| formula | symmetry | case | theory | remark | formation enthalpy [eV] |
|---|---|---|---|---|---|
| Ag2Pd6B | Fm-3m | neutral V_Ag, 36-atom cell, chemical potentials of the pure elements | AM05 | doubtful: it includes the strain energy of another functional's geometry | 1.9 |